Calculated properties

At the mBEEF level, cubic Mn4ScTi (F-43m, no. 216) (remark: doubtful) shows an electronic DOS in a window of about ±0.2 eV centered on the Fermi energy of 0.402 states/eV per atom, a spin polarisation in the vicinity of the Fermi level of 29.51 % and a largest atomic spin magnetic moment of 1.397 μ_B.

At the HISS level, tetragonal EuZn (P4/mmm, no. 123) shows a magnetic moment of 0.00 μ_B/atom.

According to HSE06 hybrid DFT, hexagonal AgCuRb2Te2 (P-6m2, no. 187) (fixed K2AgCuTe2 cell) has a calculated Eg (direct) of 1.521 eV.

According to vdW-DF-C09, cubic O4SrZn3 (Pm-3m, no. 221) has an electronic DOS in a window of about ±0.2 eV centered on the Fermi energy of 0.188 states/eV per atom, a G_VRH of 77.68 GPa, a VRH Young's modulus of 197.2 GPa, an elastic constant C11 of 259.4 GPa, an elastic constant C12 of 84.20 GPa and an elastic constant C44 of 71.69 GPa.

According to DD-r²SCANH, zinc blende BeO (+3% (001) biaxial strain) has a calculated Eg (direct) of 10.89 eV. Experiment gives unstrained BeO (P63mc) a band gap of 10.6 eV.

According to HSE06 hybrid DFT, rhombohedral GeLaNiZn (R3m, no. 160) has an average volume per atom of 19.8 Å³ per atom.

At the r²SCAN+rVV10 level, Mg2AuIn (P4/mmm) shows an electronic DOS in a window of about ±0.2 eV centered on the Fermi energy of 0.304 states/eV per atom and a Fermi velocity averaged over the Fermi surface of 12.57 10⁵ m/s.

At the vdW-DF3-opt1 level, tetragonal AgCu2Pd (P4/mmm, no. 123) (remark: doubtful) shows a Fermi velocity averaged over the Fermi surface of 7.975 10⁵ m/s.

According to HSE06 hybrid DFT, ε-Au3In (under 9 GPa pressure) has a calculated VBM–CBM gap of 0.00 eV.

According to rVV10, trigonal S3Se3Sn2Ti (P3m1, no. 156) (remark: without LO-TO splitting) has a highest optical phonon frequency at Γ of 317 1/cm.

At the SevenNet-0 (machine-learned potential) level, monoclinic NbTaV3 (Cm, no. 8) (under 6 GPa pressure) (remark: without LO-TO splitting) shows a highest optical phonon frequency at Γ of 234 1/cm.

According to MS-B86bl, Mo2Cr3Fe (R-3m) (at 12 GPa) has an average volume per atom of 12.0 Å³ per atom.

At the DFT-LDA level, trigonal Ge5S5SnTe (P3m1, no. 156) shows an average volume per atom of 21.5 Å³ per atom.

At the PBEsol+SOC level, rhombohedral CoIr4 (R-3m, no. 166) shows a magnetic moment of 0.33 μ_B/atom.

According to r2SCAN meta-GGA, tetragonal BeCu2SnTe4 (I-4, no. 82) has a formation energy from the elements of -0.24 eV per atom.

At the PBEsol+DMFT level, monoclinic Ge3MoSiW (Cm, no. 8) shows a maximum dynamically screened moment of a d shell in the paramagnetic state of 0.032 μ_B, a maximum short-time (τ = 0) d-shell moment of 1.697 μ_B and a quasiparticle mass renormalization of 1.031.

According to HSE06 hybrid DFT, trigonal Ca3Ga3Ge2O14Sb (P321, no. 150) (fixed Sr3Ga3Ge2SbO14 cell) has a lowest ω_opt(Γ) (< 0 if imaginary) of -48.53 1/cm.

At the r2SCAN meta-GGA level, antifluorite Li2Te (-1% (001) biaxial strain) shows a static dielectric constant ε0 of 7.9.

According to HSE06 hybrid DFT, CaYC4 (Cmmm) (remark: without LO-TO splitting) has a highest optical phonon frequency at Γ of 1863 1/cm.

According to PET-OMat-S (machine-learned potential), tetragonal GaInLi2Se4 (I-4, no. 82) has a formation energy from the elements of -0.90 eV per atom.

At the DFT (PBEsol) level, tetragonal Ga2IrLuRu (I-4m2, no. 119) shows an average volume per atom of 17.2 Å³ per atom.

According to r²SCAN+D4, triclinic AgCdKSSe (P-1, no. 2) (remark: doubtful: it includes the strain energy of another functional's geometry) has a formation energy from the elements of -0.80 eV per atom.

At the PET-MAD-S 1.6 (machine-learned potential) level, monoclinic Al2GaInP2Sb2 (P2, no. 3) shows a compression modulus of 60 GPa.

According to DFT (PBEsol), tetragonal GaNi2Pd (P4/mmm, no. 123) (-0.8% (110) biaxial strain) has an electronic DOS in a window of about ±0.2 eV centered on the Fermi energy of 0.910 states/eV per atom, a Fermi velocity averaged over the Fermi surface of 2.579 10⁵ m/s, a spin polarisation in the vicinity of the Fermi level of -39.39 %, a largest atomic spin magnetic moment of 0.333 μ_B, a ΔE vs. the undeformed cell of 1.725 meV per atom and a ⟨σ∥⟩ (tension positive) of -2.755 GPa.

According to DFT (PBEsol), ZrV2CN2 (Imm2) has an electronic DOS in a window of about ±0.2 eV centered on the Fermi energy of 0.580 states/eV per atom, a G_VRH of 145.2 GPa, a VRH Young's modulus of 371.6 GPa, a direction-averaged Drude plasma frequency of 4.766 eV, a product of resistivity and electron mean free path, averaged over directions of 8.801 10⁻¹⁶ Ω m² and a Poisson's ratio (Voigt–Reuss–Hill average) of 0.280.

According to DFT (PBEsol), MgCdSeS (I41md) has a lowest ω_opt(Γ) (< 0 if imaginary) of 51.56 1/cm.

According to DD-RSH-CAM, rhombohedral N4Zr3 (R-3m, no. 166) (-1.6% (0001) biaxial strain) has a calculated Eg (direct) of 2.252 eV. As measured, unstrained N4Zr3 (cubic Th3P4 type, I-43d) has a band gap of 1.6 eV (direct; spectroscopy combined with theory, soft X-ray spectroscopy).

According to PET-MAD-S 1.6 (machine-learned potential), InAl5P3Sb3 (P3m1) has a compression modulus of 61 GPa.

According to r2SCAN meta-GGA, tetragonal CoGa2Mn3W2 (I4mm, no. 107) has a formation energy from the elements of 0.07 eV per atom.

According to HISS, monoclinic Cd3STe4Zn2 (Cm, no. 8) (-1.2% (010) biaxial strain) has a calculated VBM–CBM gap of 2.12 eV.

At the PET-OMat-S (machine-learned potential) level, cubic Co6NbTa (Fm-3m, no. 225) (+3% (110) biaxial strain) shows a ΔE vs. the undeformed cell of 26.75 meV per atom and a ⟨σ∥⟩ (tension positive) of 11.34 GPa.

At the PET-OMat-S (machine-learned potential) level, hexagonal CPbV2 (P6_3/mmc, no. 194) shows an average volume per atom of 14.5 Å³ per atom.